[r²SCAN+rVV10 shifted to the HSE06 gap] Sb2Te2Se (R3m): long-wavelength refractive index = 5.80, high-frequency dielectric constant ε_∞ = 33.6, index of refraction at 589 nm = 5.91, long-wavelength Δn = 0.501, birefringence at 589 nm = 1.791, direct absorption onset at α = 1 μm⁻¹ = 0.71 eV
[r²SCAN] tetragonal ordered CaIn0.2Ga0.8 (No. 123): R at λ = 450 nm = 53 %, R at λ = 550 nm = 65 %, R at λ = 633 nm = 71 %, R at λ = 650 nm = 71 %
[r²SCAN] monoclinic K4Ti2(PO4)F9 (No. 14): ⟨q_Bader⟩(K) = 0.91 e, ⟨q_Bader⟩(Ti) = 2.51 e, ⟨q_Bader⟩(P) = 3.88 e, ⟨q_Bader⟩(O) = -1.49 e, ⟨q_Bader⟩(F) = -0.73 e
[r²SCAN] tetragonal Zr2CrPd (No. 123): R at λ = 450 nm = 47 %, R at λ = 550 nm = 57 %, R at λ = 633 nm = 55 %, R at λ = 650 nm = 56 %
[r²SCAN+rVV10] monoclinic RbSrCdCl5 (No. 15): formation energy = -2.15 eV per atom
[r²SCAN+rVV10] triclinic C12H14N4S2 (No. 2): mean atoms-in-molecules (AIM) basin volume for C = 9.1 Å^3, mean atoms-in-molecules (AIM) basin volume for H = 6.4 Å^3, mean atoms-in-molecules (AIM) basin volume for N = 15.5 Å^3, mean atoms-in-molecules (AIM) basin volume for S = 24.9 Å^3
[r²SCAN] La3RuGa3Ge2 (P-62m): ω_p = 2.48 eV, root mean square (RMS) electron velocity on the Fermi surface = 3.40 ×10⁵ m/s, ρ·λ = 29.2 ×10⁻¹⁶ Ω m², ħω_p,min = 2.26 eV, max. plasma freq. = 2.87 eV, product of bulk resistivity and mean free path (ρ_0λ) along the optimal axis = 20.3 ×10⁻¹⁶ Ω m²
[r²SCAN] monoclinic Ni5Rh4Ir (No. 12) (remark: metallic, and in good metals electrons carry most of the heat): K/μ = 2.08, longitudinal sound velocity = 5.72 km/s, sound velocity v_T (shear mode) = 3.10 km/s, average sound speed v_avg = 3.46 km/s, θ_Debye = 444 K, minimum lattice thermal conductivity = 1.2 W/(m·K)
[r²SCAN] tetragonal YScAu2 (No. 123): ε_1 at 633 nm = -4.1, ε_2 at 633 nm = 7.9
[r²SCAN] MgZnAl3 (P21/m): mean atoms-in-molecules (AIM) basin volume for Mg = 6.7 Å^3, mean atoms-in-molecules (AIM) basin volume for Zn = 24.5 Å^3, mean atoms-in-molecules (AIM) basin volume for Al = 18.8 Å^3
[r²SCAN+rVV10 shifted to the HSE06 gap] cubic LaPdSb (No. 216): long-wavelength refractive index = 3.90, high-frequency dielectric constant ε_∞ = 15.2, index of refraction at 589 nm = 4.09, direct absorption onset at α = 1 μm⁻¹ = 1.35 eV, computed onset–gap separation (E_onset − E_gap) = 0.74 eV, direct absorption onset at α = 10 μm⁻¹ = 1.55 eV
[r²SCAN] tetragonal TiRh4Ga3 (No. 123): electronic density of states at the Fermi level N(E_F) = 0.41 per eV per atom
[r²SCAN] orthorhombic BaLa3Mg4 (No. 47): ω_p = 2.68 eV, root mean square (RMS) electron velocity on the Fermi surface = 3.15 ×10⁵ m/s, ρ·λ = 24.2 ×10⁻¹⁶ Ω m², ħω_p,min = 2.50 eV, max. plasma freq. = 2.97 eV, product of bulk resistivity and mean free path (ρ_0λ) along the optimal axis = 18.8 ×10⁻¹⁶ Ω m²
[r²SCAN] monoclinic Rh4GeSb3 (No. 6): imaginary part of the interband dielectric function at 3 eV = 16, imaginary part of the interband dielectric function at 5 eV = 13
[r²SCAN] tetragonal La12ZnSn3 (No. 123), tin-119 Mössbauer spectra: mean isomer shift δ with respect to CaSnO3 or SnO2 = 1.78 mm/s
[r²SCAN] rhombohedral Na3CrH6 (No. 148): electron density-of-states effective mass = 1.4 m0, effective conduction band density of states (300 K) = 4.3e+19 cm⁻³, gap to the next-higher conduction band in the same spin channel = 0.66 eV, E_CBM(opposite spin) − E_CBM = 0.16 eV, hole effective mass = 35 m0, effective hole mass for density of states calculations = 39 m0
[HSE] trigonal Bi4CdSe7 (No. 164): computed smallest direct band-gap energy E_g,dir = 0.89 eV, computed band gap with SOC = 0.23 eV, computed min. direct gap (incl. SOC) = 0.23 eV
[r²SCAN] rhombohedral Ca2Mg4Zn (No. 166): PDOS(E_F) of calcium 3d orbitals per eV per atom of Ca = 0.65, PDOS(E_F) of zinc 3d orbitals per eV per atom of Zn = 0.006
[r²SCAN] orthorhombic ZrGa2 (No. 74): free-carrier plasma energy without interband screening = 2.78 eV, smallest principal value of unscreened ħω_p = 2.61 eV, position of the lowest plasmon resonance = 15.50 eV, solar absorptance of an opaque sample = 44 %, luminous transmittance of a 10 nm thick film = 20 %, width of the hyperbolic region = 0.00 eV
[r²SCAN+rVV10] CsHg2InBr4 (P1): computed smallest direct band-gap energy E_g,dir = 2.71 eV, computed band gap with SOC = 2.57 eV
[r²SCAN] hexagonal ordered Hf2CTe0.5S0.5 (No. 187): ω_p = 3.06 eV, root mean square (RMS) electron velocity on the Fermi surface = 5.75 ×10⁵ m/s, ρ·λ = 32.5 ×10⁻¹⁶ Ω m², ħω_p,min = 2.32 eV, max. plasma freq. = 3.37 eV, product of bulk resistivity and mean free path (ρ_0λ) along the optimal axis = 26.5 ×10⁻¹⁶ Ω m²
[r²SCAN] RbSbF6 (R-3): bulk modulus B_0 = 18 GPa
[r²SCAN] tetragonal NiPdAg (No. 129): ⟨q_Bader⟩(Ni) = 0.16 e, ⟨q_Bader⟩(Pd) = -0.23 e, ⟨q_Bader⟩(Ag) = 0.07 e
[r²SCAN] tetragonal Nb4CoGa (No. 124): maximum ρλ over the transport axes = 19.0 ×10⁻¹⁶ Ω m²
[r²SCAN] tetragonal CaPtZnGe2 (No. 119): reflectance dip wavelength = 690 nm, reflectivity at the dip = 39 %
[r²SCAN] Sc4Sb3 (C2/m), 121Sb Mössbauer spectrum: site-averaged isomer shift δ_IS (rel. to InSb) = 1.55 mm/s
[r²SCAN] hexagonal Dy2NiAs2 (No. 194): modulus of rigidity = 55.4 GPa, Young's modulus (Y) = 141 GPa, negative ratio of transverse to axial strain = 0.27, mass density = 8.67 g cm⁻³, B = 103 GPa, universal anisotropy index (5G_V/G_R + K_V/K_R − 6) = 0.17
[r²SCAN] trigonal LuAgSe2 (No. 164): mean atoms-in-molecules (AIM) basin volume for Ag = 19.7 Å^3, mean atoms-in-molecules (AIM) basin volume for Lu = 14.3 Å^3, mean atoms-in-molecules (AIM) basin volume for Se = 29.5 Å^3
[r²SCAN] trigonal PrAlSi2 (No. 164): volume-normalised absorption cross-section of a small spherical particle in water over 400–700 nm = 13 μm²/μm³, volume-normalised absorption cross-section of a small spherical particle in water over 700–1350 nm = 5.9 μm²/μm³
[r²SCAN] HfNiSi (F-43m): electron density-of-states effective mass = 2.0 m0, effective conduction band density of states (300 K) = 7e+19 cm⁻³, gap to the next-higher conduction band = 1.71 eV, hole effective mass = 0.84 m0, effective hole mass for density of states calculations = 4.8 m0, effective density of states in the valence band at 300 K = 2.6e+20 cm⁻³
[r²SCAN+U+rVV10] monoclinic NiGa2Cl8 (No. 15): ⟨q_Bader⟩(Ni) = 1.18 e, ⟨q_Bader⟩(Ga) = 1.65 e, ⟨q_Bader⟩(Cl) = -0.56 e
[r²SCAN] Ba3YbNb2O9 (P-3m1): site-resolved magnetic moment (Yb) = 0.44 μB, site-resolved magnetic moment (Nb) = -0.08 μB